Calculated properties

We ran DD-RSH-CAM on a Ce(Si) center in sinoite (Si2ON2) and found that its distance between Ce and its nearest neighbor O in the -3 charge state is 2.19 Å and its distance of the Ce atom from the lattice site, charge -3 is 0.73 Å.